Simulation summary

Crystal; Space group; Method; Shear modulus [GPa]; Young's modulus [GPa]
Ge3LaO13SrY3; P63, hexagonal; DFT-r2SCAN; 52; 137